DFT results

According to RPBE, the (041) surface of Mg2Au5Ga [Pbam] has a H adsorption energy (RPBE) of 0.219 eV. According to r²SCAN, hexagonal V<sub>36</sub>MoRh<sub>17</sub>C<sub>18</sub> [P-6m2] has a crystallographic density D<sub>x</sub> of 7.89 g/cm^3, a decomposition energy ΔE<sub>d</sub> (compound minus competing phases) of 16 meV per atom, a crystal binding energy relative to isolated atoms of 6.14 eV per atom and an electronic DOS g(E<sub>F</sub>) of 0.75 per eV per atom. At the the study of adsorption in HSE06 (starting from r²SCAN's structures) level, orthorhombic Ni<sub>2</sub>Si (210) shows a C adsorption energy (HSE06) of 3.099 eV, an energy of adsorption of CH<sub>3</sub> from the Heyd–Scuseria–Ernzerhof (HSE06) functional of 0.54 eV and a difference in adsorption energy (C minus CH<sub>3</sub>) at the HSE06 level of 2.55 eV. According to DD-r²SCANH with spin-orbit coupling, tetragonal Rb<sub>3</sub>Ta(O<sub>2</sub>)<sub>4</sub> [I-42m] has a theoretical E<sub>gap</sub> of 7.9 eV. According to r²SCAN, against HSE06's band edges, antisite Bi on the La sublattice (Bi<sub>La</sub>) in rhombohedral LaBiO<sub>3</sub> [R3c] has a donor ionisation energy (E<sub>C</sub> − E<sub>D</sub>) of 3.39 eV, an acceptor level above the VBM of 3.05 eV and an ionisation energy of the defect's deepest level with respect to the closer band edge of 1.34 eV. At the r²SCAN+rVV10 level, tetragonal Sc<sub>2</sub>Ni<sub>2</sub>Sn [P4/mbm] shows an elongation ratio of the Wulff shape of 1, a Wulff shape flatness of 1.1, a fraction of the Wulff shape covered by the predominant {hkl} family of 32 %, a weighted surface energy of the Wulff shape of 1.67 J m-2, a formation energy E<sub>f</sub> of 5 nm NPs of -0.394 eV per atom and a Wadell sphericity of the Wulff polyhedron of 0.96. At the r²SCAN level, the (011) surface of La8V7MoO32 [P1] shows a surface energy per unit area of 0.6 J m-2. At the the study of adsorption in HSE06+D4 (starting from r²SCAN's structures) level, tetragonal CdBeTe<sub>2</sub> (102) [I-42d] shows a hydrogen adsorption energy E<sub>ads</sub> at the HSE06-D4 level of 1.39 eV. At the r²SCAN level, hexagonal LaRh<sub>3</sub>Ga<sub>2</sub> (30-31) [P6/mmm] shows a work function Φ of 3.8 eV. At the r²SCAN with spin-orbit coupling level, CdGaSbTe [R3m] shows a signed inversion gap at the r2SCAN level (positive if normal, negative if inverted) of 0.26 eV. At the r²SCAN+rVV10 level, triclinic CNSOF<sub>5</sub> (113) [P-1] shows a surface energy per unit area of 0.1 J m-2. At the r²SCAN level, tetragonal Fe<sub>5</sub>CoGa<sub>2</sub> (210) [P-4m2] shows a surface energy per unit area of 2.2 J m-2. At the r²SCAN level, tetragonal FeAlGe [I4mm] shows a mean atomic volume of 13 Å^3/atom. At the r²SCAN level, orthorhombic CaPb<sub>2</sub>O<sub>3</sub> [Pnma] shows an ε<sub>elec</sub> from r2SCAN of 5.06. According to r²SCAN+D4, rhombohedral Sb<sub>4</sub>Se<sub>3</sub> [R-3m] has a crystallographic density D<sub>x</sub> of 5.98 g/cm^3, a decomposition energy ΔE<sub>d</sub> (compound minus competing phases) of 24 meV per atom and an electronic DOS g(E<sub>F</sub>) of 0.02 per eV per atom. According to the study of doping limits (r²SCAN, against HSE06's band edges), In6WO12 [R-3] has an n-type doping limit below the CBM of 0.02 eV and a p-type doping limit above the VBM of 2.08 eV.